First-principles data

[rev-vdW-DF2 on r2SCAN+rVV10 geometries] amorphous-phase GeSe₂, reaction Se-Se + HCl → Se-Cl + H-Se of one molecule with one Se-Se bond, at one 2.34 Å bond picked for a low transition state and for a low product, with the attacked Se bonded to 1 Se and 1 Ge, and the leaving Se to 1 Se and 1 Ge at an angle of 101° to the bond (remark: the same calculation in r2SCAN+rVV10 missed its lab check on reaction energies; a learned potential made the glass; the attacked bond doesn't fully break; counted from a lower form of the glass): ΔE_rxn (vs. free molecule + empty glass, negative = favourable) = 0.11 eV
[DD-r2SCAN] gallium(III) nitride, As-on-N substitution paired with a F-on-N substitution (AsN–FN), spin state with total moment 1 μB for defect charge +1 and 0 μB for defect charge 0 (remark: one charge is never the lowest (negative U); such values missed their lab check): full width at half maximum of the emission band at 0 K for hole capture at charge 0 = 0.43 eV
[harmonic transition-state theory on r2SCAN+rVV10//rev-vdW-DF2] reaction AlH3(N(CH3)3)* → AlH3* + N(CH3)3* on Al-terminated θ-CuAl2(001) precovered with 2.2 Me-amd per nm², 1.83 nm² cell, Me-amd: N,N'-dimethylacetamidinate (remark: the same calculation in rev-vdW-DF2 missed its lab check on clean surfaces' barriers; the layer has a lower arrangement that the search missed; the layer rearranges into a higher form than its reference, and a lower one may exist; no saddle, and the path may rise further; may be too fast, as any rise to the separated fragments isn't counted): log10 k_fwd (s⁻¹) at 200 °C = 3.3, log10 k_fwd (s⁻¹) at 300 °C = 5.0, log10 k_fwd (s⁻¹) at 400 °C = 6.2, log10 of the reactive sticking coefficient at 300 °C, neglecting site blocking by the layer = -2.0
[r²SCAN] W substituting for Ni at the Σ9 (221)[1-10] symmetric tilt grain boundary in CsCl-type NiAl, 1.35 solute atoms per nm² (remark: a lower structure may exist): shortest W–Ni interatomic distance = 2.52 Å, shortest W–Al interatomic distance = 2.58 Å, tungsten solute charge by Bader partitioning = -2.55 e, GB expansion along the plane normal, referenced to the clean GB = 0.07 Å